DFT results

When TiPd3In2 (space group P-3m1) is calculated with r2SCAN, the bandwidth of hyperbolic dispersion is 0.00 eV, the C* value in CIELAB colour space is 10, the L* value is 79, the a* (CIE 1976 L*a*b*) is 6, the CIE b* is 8 and the lowest plasma energy ħω_p over all polarisations is 2.44 eV.
When Ga$_4$Mo (space group Im$\bar{3}$m, No. 229) is calculated with r2SCAN, the net spin moment is 0.00 μB per atom.
We ran r2SCAN on Ba$_4$GeNI (space group I4mm, No. 107) and found that its E$_{form}$ is -0.93 eV atom⁻¹.
When WPbO$_4$ (space group P2/c, No. 13) is calculated with HSE06 (remark: without LO-TO splitting), the top zone-centre optical mode is 934 1/cm. Measurements on WPbO4 (scheelite, I41/a) find a highest zone-centre phonon of 905 cm⁻¹ (single crystal, Raman, Ag mode).
We ran r2SCAN on RbBe2F5 (space group P31m) (remark: without LO-TO splitting) and found that its top zone-centre optical mode is 1012 1/cm.
When InBrF$_2$ (space group C2/m, No. 12) is calculated with r2SCAN+rVV10 (remark: without LO-TO splitting), the top zone-centre optical mode is 440 1/cm.
We ran PBEsol on NiCoScSi$_2$ (space group I$\bar{4}$m2, No. 119) (remark: the magnetic order is undecided) and found that its maximum local moment m$_{max}$ is 0.22 μB, its saturation magnetisation μ_0M_s is 0.00 T, its magnitude of the spin polarisation P at the Fermi energy is 0.0 % and its energy by which FM order is favored over the best competing order is -1 meV per magnetic atom.
We ran r2SCAN+rVV10 on Bi$_2$CaNa$_4$ (space group R$\bar{3}$m, No. 166) and found that its net spin moment is 0.00 μB per atom.
We ran r2SCAN+rVV10 on Cs$_2$O$_2$ (space group Immm, No. 71) and found that its largest Brillouin scattering figure of merit n⁷p²/ρv is 205.2 10⁻⁹ m² s/kg, its pressure coefficient of the mean refractive index is 17.06 10⁻³ per GPa and its max. AOFM for longitudinal acoustic waves is 22.9 10⁻¹⁵ s³/kg.
We ran r2SCAN+rVV10 on NiCaSb (space group F$\bar{4}$3m, No. 216) and found that its crystal density is 5.68 g/cm³, its E$_{compound}$ − E$_{competing}$ phases is 169 meV/atom, its E$_{coh}$ is 3.89 eV atom⁻¹ and its electronic density of states at the Fermi level N(E$_F$) is 0.96 per eV per atom.
We ran r2SCAN on cubic Na$_3$PS$_4$ and found that its crystal density is 2.23 g/cm³, its E$_{compound}$ − E$_{competing}$ phases is 6 meV/atom and its E$_{coh}$ is 3.35 eV atom⁻¹. In experiments on it, the density is 2.2 g/cm³ (cubic, approximate value).
When RhAsO (space group P213) is calculated with r2SCAN+rVV10, the crystal density is 8.13 g/cm³, the E$_{compound}$ − E$_{competing}$ phases is -50 meV/atom and the E$_{coh}$ is 4.88 eV atom⁻¹.
We ran HSE06 on chalcopyrite InAgTe$_2$ and found that its computed energy band gap is 0.95 eV. When it is measured, the band gap is 0.96 eV (chalcopyrite).
When ZrSiS (space group R$\bar{3}$m, No. 166) is calculated with r2SCAN, the net spin moment is 0.00 μB per atom.
When Zr$_3$GeO$_8$ (space group P$\bar{4}$3m, No. 215) is calculated with r2SCAN, the piezoelectric d coefficient for hydrostatic loading is 0.0 pC/N, the largest shear piezoelectric strain constant is 7.4 pC/N and the largest squared coupling factor of the thickness-shear mode is 2.6 %.
We ran r2SCAN+rVV10, from the optical spectrum on Ta$_2$InNaS$_4$ (space group R$\bar{3}$m, No. 166) and found that its ω$_p$,intra is 2.90 eV.
When LiYCSe (space group C2/m) is calculated with rev-vdW-DF2, the volume is 17.5 A^3/atom.
When GaScCs$_2$Cl$_6$ (space group Fm$\bar{3}$m, No. 225) is calculated with r2SCAN+rVV10, the net spin moment is 0.00 μB per atom.
When Cs$_2$PoO$_3$ (space group P2$_1$/c, No. 14) is calculated with r2SCAN, the crystal density is 5.70 g/cm³, the E$_{compound}$ − E$_{competing}$ phases is -85 meV/atom and the E$_{coh}$ is 3.45 eV atom⁻¹.
When ScRbF$_4$ (space group P4/mmm, No. 123) is calculated with r2SCAN+rVV10, the computed energy band gap is 6.53 eV.
When Rb2LiRhBr6 (space group P-3m1) is calculated with DD-r2SCANH with spin-orbit coupling, the DD-r²SCANH E$_g$(min. direct) − E$_g$(fundamental) is 0.06 eV.
When AgPd$_2$Sr$_2$ (space group Immm, No. 71) is calculated with linear response in PBEsol, the total EPC strength is 0.14.
We ran r2SCAN on GaRbO$_2$ (space group Pna2$_1$, No. 33) and found that its crystal density is 4.73 g/cm³, its E$_{compound}$ − E$_{competing}$ phases is 9 meV/atom and its E$_{coh}$ is 4.32 eV atom⁻¹.
When Ti2O3 (space group Pbcn) is calculated with r2SCAN, the crystal density is 4.68 g/cm³, the E$_{compound}$ − E$_{competing}$ phases is 72 meV/atom, the E$_{coh}$ is 6.67 eV atom⁻¹ and the electronic density of states at the Fermi level N(E$_F$) is 0.29 per eV per atom. In the lab, Ti2O3 (R-3c) shows a cohesive energy of 6.7 eV per atom (heat of atomization of crystalline solid). In the lab, Ti2O3 (trigonal, R-3c) shows a density of 4.6 g/cm³.
When Ce$_2$N$_2$Te (space group P$\bar{3}$m1, No. 164) is calculated with r2SCAN, the computed lowest direct bandgap is 0.54 eV.
When KAuC3 (space group P-3m1) is calculated with r2SCAN+rVV10, from the optical spectrum, the ω$_p$,intra is 4.19 eV.
When ScSn2SbO8 (space group P2) is calculated with r2SCAN, the E$_{form}$ is -2.19 eV atom⁻¹.
When CoFeRbH$_6$ (space group P3m1, No. 156) is calculated with r2SCAN (remark: the magnetic order is undecided), the net spin moment is 0.00 μB per atom.
We ran r2SCAN on OsV$_5$Si$_2$ (space group P$\bar{4}$m2, No. 115) and found that its net spin moment is 0.00 μB per atom.
We ran r2SCAN on LuRb$_3$Ge$_3$O$_9$ (space group P6$_3$/mmc, No. 194) and found that its E$_{form}$ is -2.20 eV atom⁻¹.
We ran r2SCAN on Zr$_4$N$_3$S (space group P6$_3$/mmc, No. 194) and found that its E$_{form}$ is -1.87 eV atom⁻¹.
We ran r2SCAN+rVV10 on K2ZnMo2O8·2H2O (space group P-1) and found that its E$_{form}$ is -1.84 eV atom⁻¹.